At the r2SCAN+rVV10 level, CsZn3I7 (P3m1) shows a net magnetic moment μ of 0.00 μB per atom.

According to r2SCAN+U, rosiaite-type NiSb2O6 (P-31m) has a net magnetic moment μ of 0.00 μB per atom.